Q: What does r2SCAN+rVV10 give for the rubidium zirconium nitride RbZr4N5 [R-3m]?
A: The ρ is 6.36 g/cm3, the E_hull (compound itself excluded from the hull) is -3 meV atom⁻¹, the cohesive energy is 6.62 eV per atom and the electronic DOS g(EF) is 0.17 per eV per atom.

Task: estimate the DFT-HSE06 result for the potassium magnesium antimonide KMgSb [P4/nmm].
Answer: calculated minimum direct band gap 1.90 eV

Q: What does r2SCAN+rVV10 give for the Th-Ir-Sn compound ThIr3Sn2 [P6/mmm]?
A: The mean atomic volume is 19.7 Å³/atom.

Q: What does r2SCAN give for SnO:Na (N_Na = 10^19.6 cm⁻³, T_growth = 700 °C, anion share = 1) (remark: in holes, at the solubility limit)?
A: The log10 of the doping limit in cm⁻³ is 20.15.

Q: What does DD-RSH-CAM with spin-orbit coupling give for ordered AgBr0.5Cl0.5 [R-3m]?
A: The calculated E_gap is 3.05 eV.

Task: estimate the r2SCAN+rVV10 result for the thallium zinc gallium sulfide TlZn2Ga3S8 [P-4].
Answer: magnetization M 0.00 μB/atom

Q: What does TASK give for the cesium calcium iodide Cs2CaI4 [I4/mmm]?
A: The calculated Eg^dir − Eg (TASK) is 0.14 eV.

Q: What does r2SCAN+rVV10 give for CdAl2SiSe6 [C2]?
A: The ρ is 4.38 g/cm3 and the cohesive energy is 3.78 eV per atom.

Q: What does r2SCAN+rVV10 give for the (010) surface of LaIrSb [Pnma]?
A: The E_vac − EF is 3.57 eV.

Task: estimate the DFT-PBE result for the lithium barium platinum germanide LiBaPtGe [P21/m].
Answer: ρ 6.82 g/cm3, E_hull (compound itself excluded from the hull) 105 meV atom⁻¹, cohesive energy 3.80 eV per atom and electronic DOS g(EF) 0.48 per eV per atom

Q: What does DFT-r2SCAN give for the palladium platinum silicide PdPtSi3 [P63mc]?
A: The magnetization M is 0.00 μB/atom.

Task: estimate the r2SCAN+rVV10, with faces that a learned potential relaxed and DFT didn't result for RuTeS [P213].
Answer: energy of formation of a 5 nm nanocrystal based on surface slabs optimised with an ML potential instead of DFT -0.294 eV per atom